Calculated properties

[harmonic transition-state theory on RPBE//rev-vdW-DF2] the reaction Al(CH3)2BrCl* + TiBr3* → Ti(CH3)Br3* + Al(CH3)BrCl* on Al-terminated γ-TiAl(110) (remark: may include the slab's own magnetism; only an estimate, as no saddle converged; further bonds break past the saddle): log10 of the forward reaction rate per site in s⁻¹ at unit coverages and 200 °C = -1.3, log10 of the forward reaction rate per site in s⁻¹ at unit coverages and 300 °C = 0.9, log10 of the forward reaction rate per site in s⁻¹ at unit coverages and 400 °C = 2.5
[harmonic transition-state theory on r2SCAN+rVV10//rev-vdW-DF2] the reaction BH2F* → BHF* + H* on Mo(111) (remark: the same calculation in rev-vdW-DF2 missed its lab check on barriers): log₁₀ of the forward rate constant k_f (s⁻¹) at 200 °C = 11.7, log₁₀ of the forward rate constant k_f (s⁻¹) at 300 °C = 12.0, log₁₀ of the forward rate constant k_f (s⁻¹) at 400 °C = 12.2, log10 of the reverse rate constant in s⁻¹ at 300 °C, per site at unit coverages = 8.9, log10 of the reactive uptake coefficient per gas-surface collision at T = 300 °C = 0.0
[harmonic transition-state theory on optB88-vdW//rev-vdW-DF2] the reaction CH3OH* → CH2OH* + H* on Rh(211) (remark: the same calculation in rev-vdW-DF2 missed its lab check on barriers): log₁₀ of the forward rate constant k_f (s⁻¹) at 200 °C = 7.1, log₁₀ of the forward rate constant k_f (s⁻¹) at 300 °C = 7.9, log₁₀ of the forward rate constant k_f (s⁻¹) at 400 °C = 8.5, log10 of the reverse rate constant in s⁻¹ at 300 °C, per site at unit coverages = 5.3, log10 of the reactive uptake coefficient per gas-surface collision at T = 300 °C = -0.9
[harmonic transition-state theory on RPBE//rev-vdW-DF2] reaction Ru(dmbd)(CO)* → Ru(CO)* + dmbd* on Ru(0001), dmbd: 2,3-dimethylbutadiene (remark: no saddle, as the path falls straight to the products): log₁₀ of the forward rate constant k_f (s⁻¹) at 200 °C = 4.3, log₁₀ of the forward rate constant k_f (s⁻¹) at 300 °C = 5.7, log₁₀ of the forward rate constant k_f (s⁻¹) at 400 °C = 6.7, log10 of the reverse rate constant in s⁻¹ at 300 °C, per site at unit coverages = 7.1
[harmonic transition-state theory on optB88-vdW//rev-vdW-DF2] loss of one H atom from adsorbed HCOOH to the Ir(111) surface, leaving HCOO* and H* (remark: the same calculation in rev-vdW-DF2 missed its lab check on barriers): log₁₀ of the forward rate constant k_f (s⁻¹) at 200 °C = 10.2, log₁₀ of the forward rate constant k_f (s⁻¹) at 300 °C = 10.7, log₁₀ of the forward rate constant k_f (s⁻¹) at 400 °C = 11.0, log10 of the reverse rate constant in s⁻¹ at 300 °C, per site at unit coverages = 5.2, log10 of the reactive uptake coefficient per gas-surface collision at T = 300 °C = -0.2
[harmonic transition-state theory on optB88-vdW//rev-vdW-DF2] reaction WHCp2* → WCp2* + H* on W(110) (remark: the same calculation in rev-vdW-DF2 missed its lab check on barriers): log₁₀ of the forward rate constant k_f (s⁻¹) at 200 °C = 11.6, log₁₀ of the forward rate constant k_f (s⁻¹) at 300 °C = 11.9, log₁₀ of the forward rate constant k_f (s⁻¹) at 400 °C = 12.0, log10 of the reverse rate constant in s⁻¹ at 300 °C, per site at unit coverages = 10.5
[harmonic transition-state theory on rev-vdW-DF2] loss of one O atom from adsorbed HCOO to the Cu(111) surface, leaving HCO* and O* (remark: this method missed its lab check on barriers): log₁₀ of the forward rate constant k_f (s⁻¹) at 200 °C = -8.0, log₁₀ of the forward rate constant k_f (s⁻¹) at 300 °C = -4.5, log₁₀ of the forward rate constant k_f (s⁻¹) at 400 °C = -2.0, log10 of the reverse rate constant in s⁻¹ at 300 °C, per site at unit coverages = 10.7
[harmonic transition-state theory on rev-vdW-DF2] decomposition of chemisorbed or physisorbed SiFI to surface-bound SiF and I on Co/Si-terminated CoSi(100) (remark: this method missed its lab check on barriers): log₁₀ of the forward rate constant k_f (s⁻¹) at 200 °C = 10.1, log₁₀ of the forward rate constant k_f (s⁻¹) at 300 °C = 10.5, log₁₀ of the forward rate constant k_f (s⁻¹) at 400 °C = 10.8, log10 of the reverse rate constant in s⁻¹ at 300 °C, per site at unit coverages = 12.4
[harmonic transition-state theory on RPBE//rev-vdW-DF2] NH2* + O* → NH* + OH* on Al-terminated θ-CuAl2(001) (remark: the saddle has no imaginary mode on a rigid slab): log10 of the forward reaction rate per site in s⁻¹ at unit coverages and 200 °C = 0.1, log10 of the forward reaction rate per site in s⁻¹ at unit coverages and 300 °C = 2.3, log10 of the forward reaction rate per site in s⁻¹ at unit coverages and 400 °C = 3.9, log10 of the reverse rate constant in s⁻¹ at 300 °C, per site at unit coverages = 6.4
[harmonic transition-state theory on r2SCAN+rVV10//rev-vdW-DF2] C2H5(ads) → CH3CH(ads) + H(ads) on Si-terminated CoSi2(111) (remark: the same calculation in rev-vdW-DF2 missed its lab check on barriers): log₁₀ of the forward rate constant k_f (s⁻¹) at 200 °C = 7.4, log₁₀ of the forward rate constant k_f (s⁻¹) at 300 °C = 8.3, log₁₀ of the forward rate constant k_f (s⁻¹) at 400 °C = 8.9, log10 of the reverse rate constant in s⁻¹ at 300 °C, per site at unit coverages = 9.7
[harmonic transition-state theory on r2SCAN+rVV10//rev-vdW-DF2] surface reaction Sc(CH3)I2_ads → ScI2_ads + CH3_ads at the Al/Sc-terminated (111) surface of Al3Sc (remark: the same calculation in rev-vdW-DF2 missed its lab check on barriers): log₁₀ of the forward rate constant k_f (s⁻¹) at 200 °C = 6.2, log₁₀ of the forward rate constant k_f (s⁻¹) at 300 °C = 7.3, log₁₀ of the forward rate constant k_f (s⁻¹) at 400 °C = 8.1, log10 of the reverse rate constant in s⁻¹ at 300 °C, per site at unit coverages = 9.2
[harmonic transition-state theory on r2SCAN+rVV10//rev-vdW-DF2] reaction SiI* → I* + Si* on Mo/Si-terminated tetragonal MoSi2(110) (remark: the same calculation in rev-vdW-DF2 missed its lab check on barriers; no saddle, as the path falls straight to the products): log₁₀ of the forward rate constant k_f (s⁻¹) at 200 °C = 12.3, log₁₀ of the forward rate constant k_f (s⁻¹) at 300 °C = 12.3, log₁₀ of the forward rate constant k_f (s⁻¹) at 400 °C = 12.2, log10 of the reverse rate constant in s⁻¹ at 300 °C, per site at unit coverages = 8.7
[harmonic transition-state theory on optB88-vdW//rev-vdW-DF2] the reaction Ti(NH)Cl* → Ti(NH)* + Cl* on N/Ti-terminated TiN(100) (remark: the same calculation in rev-vdW-DF2 missed its lab check on barriers): log₁₀ of the forward rate constant k_f (s⁻¹) at 200 °C = -2.6, log₁₀ of the forward rate constant k_f (s⁻¹) at 300 °C = 0.1, log₁₀ of the forward rate constant k_f (s⁻¹) at 400 °C = 2.0, log10 of the reverse rate constant in s⁻¹ at 300 °C, per site at unit coverages = 11.9
[harmonic transition-state theory on r2SCAN+rVV10//rev-vdW-DF2] CH3CCH3(ads) → CH3CCH2(ads) + H(ads) on Si-terminated NiSi2(111) (remark: the same calculation in rev-vdW-DF2 missed its lab check on barriers): log₁₀ of the forward rate constant k_f (s⁻¹) at 200 °C = 10.8, log₁₀ of the forward rate constant k_f (s⁻¹) at 300 °C = 11.2, log₁₀ of the forward rate constant k_f (s⁻¹) at 400 °C = 11.6, log10 of the reverse rate constant in s⁻¹ at 300 °C, per site at unit coverages = 6.2